m-HfO₂, Be_Hf, q = -2 | r²SCAN (remark: such values missed their lab check, which had only other elements; the frozen core may make Hf's shifts 10 to 20% too large) | initial-state shift in Hf 4f core-electron binding energy (ΔCEBE) from its perfect-crystal value, for a single atom 3.0 Å from the defect center -0.33 eV | hafnium 4f initial-state core-level shift (CLS) in binding energy with respect to the pristine crystal, for the one atom with the lower value among 2 inequivalent types 3.3 Å from the center of the defect -0.44 eV | Hf 4f BE shift vs. defect-free bulk in the initial-state approximation (single atom 3.3 Å from the defect centre, higher-valued of 2 environments at this distance) -0.38 eV | initial-state shift in Hf 4f core-electron binding energy (ΔCEBE) from its perfect-crystal value, for a single atom 3.5 Å from the defect center -0.33 eV | initial-state shift in Hf 4f core-electron binding energy (ΔCEBE) from its perfect-crystal value, for a single atom 3.6 Å from the defect center -0.54 eV | initial-state shift in Hf 4f core-electron binding energy (ΔCEBE) from its perfect-crystal value, for a single atom 3.7 Å from the defect center -0.56 eV
HfZrO4 [Pc], Si on Hf's site next to a vacancy of O, polar orthorhombic phase, Hf and Zr in alternate (001) planes, charge +2, on the O site with 2 Hf at 2.04 to 2.14 Å and 1 Zr at 2.17 Å | r²SCAN (remark: such values missed their lab check, which had only other elements; the frozen core may make Hf's shifts 10 to 20% too large) | initial-state shift in Hf 4f core-electron binding energy (ΔCEBE) from its perfect-crystal value, for a single atom 3.0 Å from the defect center 0.47 eV
HfSiO4 [I41/amd], vacancy of Hf, charge 0 | r²SCAN (remark: such values missed their lab check, which had only other elements; the frozen core may make Hf's shifts 10 to 20% too large) | average change in hafnium 4f binding energy from its perfect-crystal value for 2 atoms 3.6 Å from the defect center (initial-state approximation) -0.07 eV | initial-state shift in Hf 4f core-electron binding energy (ΔCEBE) from its perfect-crystal value, for a single atom 3.7 Å from the defect center -0.39 eV